Simulation summary

Formula	Space group	System	Method	Remark	Substitution energy [eV]
SrLaCu2As2	P-3m1	substitutional barium on the strontium site (Ba_Sr), 1 in 4	DFT (r2SCAN)	-	0.3
chalcopyrite silver indium ditelluride	-	substitutional bismuth on the indium site (Bi_In), 1 in 10	DFT (r2SCAN)	-	1.3
Bi2SSeCl2	P3m1	substitutional antimony on the bismuth site (Sb_Bi) (next to 3 Cl and 3 Se), 1 in 8	MACE-MPA-0+D3(BJ) (machine-learned potential)	-	0.6
NbMoCr4	F-43m	Re substituting for Mo, 1 in 4	PET-OMat-S (machine-learned potential)	-	-0.1
Mg3BN3 (magnesium boronitride)	P63/mmc	substitutional platinum on the boron site (Pt_B), 1 in 6	DFT-PBEsol	-	4.4
B4 magnesium selenide	-	substitutional calcium on the magnesium site (Ca_Mg), 1 in 18	DFT (r2SCAN)	-	-0.9
MgW2O6	Pmn21	substitutional strontium on the magnesium site (Sr_Mg), 1 in 4	optB88-vdW	doubtful: it includes the strain energy of another functional's geometry	-1.2
In4Ga3Sb7	R3	substitutional selenium on the antimony site (Se_Sb) (site 2 of 3), 1 in 14	hybrid DFT (HSE06)	doubtful	0.2
Cu2HfSe3	P-1	substitutional iodine on the selenium site (I_Se) (next to 3 Cu and 3 Hf), 1 in 12	DFT (LDA)	doubtful: it includes the strain energy of another functional's geometry	1.2
211 MAX phase Ti2AlC	-	substitutional tungsten on the titanium site (W_Ti), 1 in 16	DFT (r2SCAN)	-	0.8
NbMo3S4Se4	Pmm2	substitutional bromine on the sulfur site (Br_S) (next to 3 Mo), 1 in 16	PET-OMat-S (machine-learned potential)	doubtful: it includes the strain energy of another functional's geometry	0.9
SrRhCoSi2	I-4m2	Sn substituting for Si, 1 in 10	r²SCAN+rVV10	-	1.0
HfZrPd2Cu2Al2	P-4m2	substitutional zinc on the aluminum site (Zn_Al) (site 1 of 2), 1 in 8	DFT (r2SCAN)	-	0.8
Zr2TiGeO8	C222	substitutional vanadium on the titanium site, 1 in 4	DFT-PBEsol	-	2.6
BaAu2In	R-3m	substitutional strontium on the barium site (Sr_Ba), 1 in 8	DFT (r2SCAN)	-	0.1
B2 PdAl	Pm-3m	substitutional magnesium on the palladium site (Mg_Pd), 1 in 16	r²SCAN+D3(BJ)-ATM+SOC	-	1.9